## WBC (P2/c, #13), superlattice period 2 + 2
r2SCAN meta-GGA results
avg. distance from B to its 3 NNs: 1.745 Å
avg. distance from C to its 3 NNs: 1.656 Å